Calculated properties

Crystal & Symmetry & System & Theory & Lowest q = 0 optical phonon frequency ν_opt (minus sign if imaginary) [1/cm] \\
\hline
NiAs-type PtSn & - & (11-20) plane strained biaxially by -0.8% & GGA-PBEsol & 75.44 \\
As₂BaIrNi & I-4m2 & - & HSE06 hybrid DFT & 51.10 \\